Computed values

CH3N(C)CH* → CH3NC* + CH* on Ru(0001); r2SCAN+rVV10//rev-vdW-DF2 (remark: not checked against measurements); reaction energy for separately adsorbed reactants and products: -0.79 eV
glassy InGaZnO4, O atom (bonded to 1 In and 2 Ga; 3.27 Å from the defect) at interstitial H (charge -1; as a hydroxyl; nearest metals Ga at 2.6 Å, Zn at 2.6 Å, Zn at 2.7 Å, In at 3.0 Å and Ga at 3.2 Å); r2SCAN (remark: such values missed their lab check; a learned potential made the glass; it may ionize in a larger cell; metals trap two of the electrons, and in HSE06 such forms are almost never as stable as charge +1; includes a lasting rearrangement of the glass); nuclear quadrupole coupling constant C_Q of ¹⁷O: 4.57 MHz; quadrupole asymmetry parameter η: 0.26
methyl-functionalized amorphous SiO2 (model of SiOCH) with 2.8 Si-CH3/nm² and 1.4 OH/nm², reaction O-[C3H9Si]* + Ru(dmpd)2 → O-Ru(dmpd)* + [C3H9Si]dmpd (Ru(dmpd)2 = bis(2,4-dimethylpentadienyl)ruthenium) at a full inhibitor layer of (dimethylamino)trimethylsilane (bound by SiMe3(NMe2) + H* → SiC3H9* + C2H7N; 0.7 per nm²), 1.45 nm² surface unit cell, gas-phase pressure of 10 Pa; transition-state theory on HSE06-D3(BJ)//r2SCAN+rVV10 (remark: not checked against measurements; from a constrained structure, not a true saddle; one patch of a glass that a learned potential made; the slab may have a lower form; with estimated vibrations); log10 of the surface reaction rate constant relative to the adsorbed state, k in s⁻¹, T = 250 °C: -15.3
zinc-blende ZnSe, Zn-site Ag; HSE06 (remark: less sure for a partly filled d or f shell; the host's gap may be too narrow); trap level E_t − E_v (−/0): 0.48 eV; trap depth E_c − E_t (−/0): 1.94 eV [measured: ZnSe (F-43m): defect level above the valence band 431 meV (for Ag, acceptor, approximate value, unstrained ZnSe), defect level above the valence band 431 meV, or 0.431 eV (for Ag, acceptor)]
free-standing HfO2 slab (parent phase: monoclinic P21/c, orientation: (001), cation layers: 6), 1 H2O(ads) per side per cell, cell area 26 Å²; LDA on r2SCAN+rVV10 geometries (remark: the same calculation in r2SCAN+rVV10 missed its lab check); surface energy per unit area (mean of both faces, relative to the crystal and free H2O at 0 K): 0.39 J m⁻²; energy of adsorption on the initially bare film, per H2O (negative when energetically favoured): -2.629 eV
bare Cu(111) surface, reaction HfCp(NMe2)3 → C11H22HfN3* + H* (by C-H scission; HfCp(NMe2)3 = (cyclopentadienyl)tris(dimethylamido)hafnium) at a full inhibitor layer of pyrrole (bound by pyrrole → C4H4N* + ½ H2; 4.0 per nm²), less one molecule per cell,, lateral cell area: 1.48 nm²; rev-vdW-DF2//r2SCAN+rVV10 (remark: not checked against measurements); E_TS − E(separated reactants): -0.26 eV; barrier height measured from the adsorbed state: 0.70 eV; ΔE_TS, inhibited minus uninhibited surface, each at its best site: 0.08 eV
free-standing (100)-oriented anatase TiO2 film (I41/amd, 8 cation layers thick), 2×1 slab, coverage of 4 HCl per 72 Å² on each face; one-shot HSE06 on r2SCAN+rVV10 orbitals and geometries (remark: not checked against measurements; sensitive to the arrangement of H); change in ionization potential relative to the bare film (from the bulk VBM, averaged over both surfaces): 1.06 eV
diamond cubic Si (#227), Tl substitutional, charge 0, spin 1/2, about C3v symmetry, nucleus: Si with 3 Si at 2.32 to 2.35 Å and 1 Tl at 2.53 Å, 4.14 Å from the atom with the most spin, mean of 3 alike; HSE06 (remark: probably depends on the cell's size; the isotropic part lacks core polarization); ²⁹Si isotropic hf coupling (A_xx + A_yy + A_zz)/3: 2.83 MHz; ²⁹Si anisotropic hyperfine parameter b (with A∥ = a + 2b): -3.61 MHz
BH3 adsorbed on Ir(111) precovered with 21.3 B per nm², 1.03 nm² cell; optB88-vdW//rev-vdW-DF2 (remark: the same calculation in rev-vdW-DF2 missed its lab check on clean surfaces; the surface itself rearranges; the search may have missed a lower arrangement of the layer); binding energy to the surface (negative if bound): -2.06 eV; change in adsorption energy relative to the clean surface (positive = weaker binding): 0.43 eV
Ni(PF3)(ads) on the mixed Ni–Si termination of NiSi(010) (unit cell edges b < a < c); rev-vdW-DF2; net Bader charge of the adsorbate: -0.32 e; work function change upon adsorption at one adsorbate per 1.16 nm²: 0.11 eV; highest harmonic vibrational frequency of the adsorbate: 833 1/cm
CH2CHCH(CH2)O* → CH2CHCHCH2* + O* on Mo(110); harmonic transition-state theory on optB88-vdW//rev-vdW-DF2 (remark: the same calculation in rev-vdW-DF2 missed its lab check on barriers); log10(k_1/s⁻¹), forward step, T = 200 °C: 12.6; log10(k_1/s⁻¹), forward step, T = 300 °C: 12.7; log10(k_1/s⁻¹), forward step, T = 400 °C: 12.8; 300 °C reverse rate constant per site at unit coverages, log10(k/s⁻¹): -4.6